DFT results

At the TASK on r²SCAN geometries level, cubic BN (F-43m) with S at 3.12% of the N positions and a dopant density of 2.7 × 10²¹ /cm³ (neutral dopants on a regular lattice, r2SCAN cell of the dopant-free crystal, SOC off) (remark: not checked against measurements) shows an energy shift of the top of the valence band on doping, with the cores of the host atoms lined up of 0.029 eV, an unfolded spectral weight of the valence band maximum of 98 %, a fraction of the valence band edge state on sulfur of 4.3 %, a change in CBM energy due to doping, with the host atom cores as reference of -0.293 eV, a fraction of spectral weight preserved at the conduction band edge of 98 % and a S character of the CBM of 8.1 %. According to TASK on r²SCAN geometries, α-Ga2O3 (R-3c) with a 3.12% Ta fraction on the Ga sublattice (1.3×10²¹ cm⁻³) (periodic neutral dopants, r2SCAN lattice of the undoped material, dopant site symmetry 1, SOC not included) (remark: not checked against measurements; another form is close in energy, and other methods may prefer it; dopant states pin the Fermi level, so the carrier count is an estimate) has an energy shift of the top of the valence band on doping, with the cores of the host atoms lined up of -0.052 eV, an unfolded spectral weight of the valence band maximum of 96 %, a fraction of the valence band edge state on tantalum of 0.1 %, an energy of the minority-spin valence band edge relative to the majority-spin edge of 0.004 eV, a change in CBM energy due to doping, with the host atom cores as reference of 0.040 eV and a fraction of spectral weight preserved at the conduction band edge of 97 %. According to LAK on r²SCAN+rVV10 geometries, hexagonal 2H-MoTe2 (P63/mmc) with Mo sites 2% occupied by V (2.6×10²⁰ dopants/cm³) (bulk layered material, ordered neutral dopants, lattice constants fixed at pristine r2SCAN+rVV10 values, SOC neglected) (remark: not checked against measurements) has an energy shift of the top of the valence band on doping, with the cores of the host atoms lined up of 0.043 eV, an unfolded spectral weight of the valence band maximum of 85 %, a fraction of the valence band edge state on vanadium of 4.8 %, an energy of the minority-spin valence band edge relative to the majority-spin edge of 0.040 eV, a change in CBM energy due to doping, with the host atom cores as reference of 0.013 eV and a fraction of spectral weight preserved at the conduction band edge of 99 %. According to LAK on r²SCAN geometries, Cu-doped ZnTe (F-43m, 5.6×10²⁰ cm⁻³, 3.12% of Zn sites substituted) (ordered doping with neutral centers, lattice parameters constrained to undoped r2SCAN+rVV10 values, excluding spin-orbit coupling) (remark: not checked against measurements) has an energy shift of the top of the valence band on doping, with the cores of the host atoms lined up of 0.151 eV, an unfolded spectral weight of the valence band maximum of 86 %, a fraction of the valence band edge state on copper of 12 %, a change in CBM energy due to doping, with the host atom cores as reference of 0.036 eV, a fraction of spectral weight preserved at the conduction band edge of 98 % and a Cu character of the CBM of 0.4 %. According to TASK on r²SCAN geometries, ZnSe (F-43m) with Na on 3.12% of the Zn sites (6.9×10²⁰ cm⁻³) (periodic array of neutral dopants, at the undoped r2SCAN lattice, no spin-orbit coupling) (remark: not checked against measurements) has an energy shift of the top of the valence band on doping, with the cores of the host atoms lined up of 0.069 eV, an unfolded spectral weight of the valence band maximum of 93 %, a fraction of the valence band edge state on sodium of 0.1 %, a change in CBM energy due to doping, with the host atom cores as reference of 0.097 eV, a fraction of spectral weight preserved at the conduction band edge of 95 % and a Na character of the CBM of 0.1 %. According to TASK on r²SCAN geometries, P-doped GaAs (F-43m, 6.9×10²⁰ cm⁻³, 3.12% of As sites substituted) (neutral dopants on a regular lattice, r2SCAN cell of the dopant-free crystal, SOC off) (remark: not checked against measurements) has an energy shift of the top of the valence band on doping, with the cores of the host atoms lined up of -0.014 eV, an unfolded spectral weight of the valence band maximum of 100 %, a fraction of the valence band edge state on phosphorus of 1.9 %, a change in CBM energy due to doping, with the host atom cores as reference of -0.007 eV, a fraction of spectral weight preserved at the conduction band edge of 100 % and a P character of the CBM of 1.7 %. At the DFT-r2SCAN level, Li-doped CdTe (F-43m, 4.5×10²⁰ cm⁻³, 3.12% of Cd sites substituted) (ordered doping with neutral centers, lattice parameters constrained to undoped r2SCAN+rVV10 values, excluding spin-orbit coupling) (remark: not checked against measurements) shows an energy shift of the top of the valence band on doping, with the cores of the host atoms lined up of 0.027 eV, an unfolded spectral weight of the valence band maximum of 99 %, a fraction of the valence band edge state on lithium of 0.2 %, a change in CBM energy due to doping, with the host atom cores as reference of 0.091 eV, a fraction of spectral weight preserved at the conduction band edge of 97 % and a Li character of the CBM of 0.3 %. At the DFT-r2SCAN level, P-doped InSb (F-43m, 4.5×10²⁰ cm⁻³, 3.12% of Sb sites substituted) (ordered doping with neutral centers, lattice parameters constrained to undoped r2SCAN+rVV10 values, excluding spin-orbit coupling) (remark: not checked against measurements) shows an energy shift of the top of the valence band on doping, with the cores of the host atoms lined up of -0.023 eV, an unfolded spectral weight of the valence band maximum of 98 %, a fraction of the valence band edge state on phosphorus of 1.1 %, a change in CBM energy due to doping, with the host atom cores as reference of -0.091 eV, a fraction of spectral weight preserved at the conduction band edge of 96 % and a P character of the CBM of 2.0 %. At the DFT-r2SCAN level, Al-doped CdTe (F-43m, 9.0×10²⁰ cm⁻³, 6.25% of Cd sites substituted) (ordered doping with neutral centers, lattice parameters constrained to undoped r2SCAN+rVV10 values, excluding spin-orbit coupling) (remark: not checked against measurements) shows an energy shift of the top of the valence band on doping, with the cores of the host atoms lined up of -0.115 eV, an unfolded spectral weight of the valence band maximum of 94 %, a fraction of the valence band edge state on aluminum of 0.2 %, a change in CBM energy due to doping, with the host atom cores as reference of -0.136 eV, a fraction of spectral weight preserved at the conduction band edge of 98 % and an Al character of the CBM of 3.6 %. According to LAK on r²SCAN geometries, rhombohedral (R3m) InGaZnO4 in which 6.25% of the Ga is replaced by Sc ([Sc] = 7.7×10²⁰ cm⁻³) (crystalline, separate Ga and Zn layers, periodic dopants (q = 0), undoped r2SCAN cell, w/o SOC) (remark: not checked against measurements) has an energy shift of the top of the valence band on doping, with the cores of the host atoms lined up of 0.001 eV, an unfolded spectral weight of the valence band maximum of 99 %, a fraction of the valence band edge state on scandium of 0.1 %, a change in CBM energy due to doping, with the host atom cores as reference of 0.076 eV, a fraction of spectral weight preserved at the conduction band edge of 98 % and a Sc character of the CBM of 0.5 %. At the HSE06 on r²SCAN geometries level, the 4H polytype of SiC (P6₃mc) with oxygen substituted for 6.25% of its carbon atoms (3.0×10²¹ dopants per cm³) (neutral dopants in a periodic cell, on a hexagonal site adjacent to 4 Si, pure-host r2SCAN lattice, site symmetry m, spin-orbit coupling excluded) (remark: not checked against measurements; the structure may be peculiar to so small a cell; another form is close in energy, and other methods may prefer it) shows an energy shift of the top of the valence band on doping, with the cores of the host atoms lined up of -0.197 eV, an unfolded spectral weight of the valence band maximum of 82 % and a fraction of the valence band edge state on oxygen of 0.9 %. According to r²SCAN on r²SCAN+rVV10 geometries, 2H-MoTe2 (P63/mmc) with a substitutional Se_Te density of 2.6×10²⁰ cm⁻³ (1% of the Te sublattice) (bulk layered material, ordered neutral dopants, lattice constants fixed at pristine r2SCAN+rVV10 values, SOC neglected) (remark: not checked against measurements) has an energy shift of the top of the valence band on doping, with the cores of the host atoms lined up of 0.003 eV, an unfolded spectral weight of the valence band maximum of 100 %, a fraction of the valence band edge state on selenium of 0.3 %, a change in CBM energy due to doping, with the host atom cores as reference of 0.004 eV, a fraction of spectral weight preserved at the conduction band edge of 100 % and a Se character of the CBM of 0.2 %. At the LAK on r²SCAN+rVV10 geometries level, hexagonal MoSe2 (2H, P63/mmc) with 6.25% S occupancy of the Se site (2.0×10²¹ S atoms/cm³) (bulk layered material, ordered neutral dopants, lattice constants fixed at pristine r2SCAN+rVV10 values, SOC neglected) (remark: not checked against measurements) shows an energy shift of the top of the valence band on doping, with the cores of the host atoms lined up of 0.014 eV, an unfolded spectral weight of the valence band maximum of 99 %, a fraction of the valence band edge state on sulfur of 2.3 %, a change in CBM energy due to doping, with the host atom cores as reference of 0.011 eV, a fraction of spectral weight preserved at the conduction band edge of 96 % and a S character of the CBM of 1.1 %. At the LAK on r²SCAN geometries level, InSb (F-43m) with Ge on 3.12% of the In sites (4.5×10²⁰ cm⁻³) (periodic array of neutral dopants, at the undoped r2SCAN+rVV10 lattice, no spin-orbit coupling) (remark: not checked against measurements) shows an energy shift of the top of the valence band on doping, with the cores of the host atoms lined up of -0.031 eV, an unfolded spectral weight of the valence band maximum of 99 %, a fraction of the valence band edge state on germanium of 0.3 %, a change in CBM energy due to doping, with the host atom cores as reference of -0.252 eV, a fraction of spectral weight preserved at the conduction band edge of 73 % and a Ge character of the CBM of 6.4 %. At the DFT-r2SCAN level, ZnO (P63mc) with I on 1.39% of the O sites (5.9×10²⁰ cm⁻³) (periodic array of neutral dopants, at the undoped r2SCAN lattice, no spin-orbit coupling) (remark: not checked against measurements) shows an energy shift of the top of the valence band on doping, with the cores of the host atoms lined up of 0.007 eV, an unfolded spectral weight of the valence band maximum of 95 %, a fraction of the valence band edge state on iodine of 0.4 %, a change in CBM energy due to doping, with the host atom cores as reference of 0.018 eV, a fraction of spectral weight preserved at the conduction band edge of 97 % and an I character of the CBM of 0.7 %. According to LAK on r²SCAN geometries, InAlP2 (space group P-4m2) in which Mg replaces 6.25% of the In atoms (6.8×10²⁰ cm⁻³) (long-range-ordered alloy, regularly spaced neutral dopants, constrained to the pristine r2SCAN cell, no SO coupling) (remark: not checked against measurements) has an energy shift of the top of the valence band on doping, with the cores of the host atoms lined up of 0.042 eV, an unfolded spectral weight of the valence band maximum of 98 %, a fraction of the valence band edge state on magnesium of 0.4 %, a change in CBM energy due to doping, with the host atom cores as reference of 0.060 eV, a fraction of spectral weight preserved at the conduction band edge of 99 % and a Mg character of the CBM of 0.4 %. At the HSE06 on r²SCAN geometries level, Te-doped BAs (F-43m, 5.7×10²⁰ cm⁻³, 1.56% of As sites substituted) (neutral dopants on a regular lattice, r2SCAN cell of the dopant-free crystal, SOC off) (remark: not checked against measurements) shows an energy shift of the top of the valence band on doping, with the cores of the host atoms lined up of -0.027 eV, an unfolded spectral weight of the valence band maximum of 100 %, a fraction of the valence band edge state on tellurium of 0.9 %, a change in CBM energy due to doping, with the host atom cores as reference of -0.072 eV, a fraction of spectral weight preserved at the conduction band edge of 99 % and a Te character of the CBM of 4.4 %. At the HSE06 on r²SCAN geometries level, ZnTe (F-43m) with In on 6.25% of the Zn sites (1.1×10²¹ cm⁻³) (periodic array of neutral dopants, at the undoped r2SCAN+rVV10 lattice, no spin-orbit coupling) (remark: not checked against measurements; its carriers are neither clearly free nor bound) shows an energy shift of the top of the valence band on doping, with the cores of the host atoms lined up of 0.007 eV, an unfolded spectral weight of the valence band maximum of 98 % and a fraction of the valence band edge state on indium of 0.8 %. At the LAK on r²SCAN geometries level, the 3C polytype of SiC (F-43m) with lead substituting for 3.12% of the silicon at a dopant density of 1.5×10²¹ cm⁻³ (periodic array of neutral dopants, at the undoped r2SCAN lattice, no spin-orbit coupling) (remark: not checked against measurements) shows an energy shift of the top of the valence band on doping, with the cores of the host atoms lined up of 0.077 eV, an unfolded spectral weight of the valence band maximum of 83 %, a fraction of the valence band edge state on lead of 5.3 %, a change in CBM energy due to doping, with the host atom cores as reference of 0.054 eV, a fraction of spectral weight preserved at the conduction band edge of 96 % and a Pb character of the CBM of 3.1 %. According to LAK on r²SCAN geometries, As-substituted ZnSe (F-43m, Se-site dopant fraction 6.25%, dopant concentration 1.4×10²¹ cm⁻³) (neutral dopants on a regular lattice, r2SCAN cell of the dopant-free crystal, SOC off) (remark: not checked against measurements) has an energy shift of the top of the valence band on doping, with the cores of the host atoms lined up of 0.306 eV, an unfolded spectral weight of the valence band maximum of 79 %, a fraction of the valence band edge state on arsenic of 16 %, a change in CBM energy due to doping, with the host atom cores as reference of 0.145 eV, a fraction of spectral weight preserved at the conduction band edge of 99 % and an As character of the CBM of 2.8 %. At the LAK on r²SCAN geometries level, rutile GeO2 (P42/mnm) with W on 6.25% of the Ge sites (2.2×10²¹ cm⁻³) (periodic array of neutral dopants, at the undoped r2SCAN lattice, site symmetry mmm, no spin-orbit coupling) (remark: not checked against measurements; another form is close in energy, and other methods may prefer it) shows an energy shift of the top of the valence band on doping, with the cores of the host atoms lined up of -0.034 eV, an unfolded spectral weight of the valence band maximum of 99 %, a fraction of the valence band edge state on tungsten of 0.1 %, an energy of the minority-spin valence band edge relative to the majority-spin edge of 0.017 eV, a change in CBM energy due to doping, with the host atom cores as reference of 0.258 eV and a fraction of spectral weight preserved at the conduction band edge of 92 %. At the TASK on r²SCAN geometries level, InGaZnO4 (R3m) with Sb on 4% of the Zn sites (4.9×10²⁰ cm⁻³) (crystal with Ga and Zn in separate layers, periodic array of neutral dopants, at the undoped r2SCAN lattice, site symmetry m, no spin-orbit coupling) (remark: not checked against measurements) shows an energy shift of the top of the valence band on doping, with the cores of the host atoms lined up of -0.039 eV, an unfolded spectral weight of the valence band maximum of 90 %, a fraction of the valence band edge state on antimony of 0.0 %, a change in CBM energy due to doping, with the host atom cores as reference of 0.132 eV, a fraction of spectral weight preserved at the conduction band edge of 86 % and a Sb character of the CBM of 4.1 %. At the HSE06 on r²SCAN geometries level, InP (F-43m) with Sb on 6.25% of the P sites (1.2×10²¹ cm⁻³) (periodic array of neutral dopants, at the undoped r2SCAN+rVV10 lattice, no spin-orbit coupling) (remark: not checked against measurements) shows an energy shift of the top of the valence band on doping, with the cores of the host atoms lined up of 0.127 eV, an unfolded spectral weight of the valence band maximum of 92 %, a fraction of the valence band edge state on antimony of 14 %, a change in CBM energy due to doping, with the host atom cores as reference of 0.070 eV, a fraction of spectral weight preserved at the conduction band edge of 94 % and a Sb character of the CBM of 1.9 %. According to TASK on r²SCAN geometries, MgZnO2 (Pmc21) with Mo replacing 6.25% of the Mg atoms, i.e. 1.3×10²¹ Mo atoms per cm³ (ordered alloy, periodic array of neutral dopants, at the undoped r2SCAN lattice, site symmetry 1, no spin-orbit coupling) (remark: not checked against measurements; another form is close in energy, and other methods may prefer it; its carriers are neither clearly free nor bound) has an energy shift of the top of the valence band on doping, with the cores of the host atoms lined up of -0.047 eV, an unfolded spectral weight of the valence band maximum of 92 %, a fraction of the valence band edge state on molybdenum of 0.6 % and an energy of the minority-spin valence band edge relative to the majority-spin edge of 0.029 eV.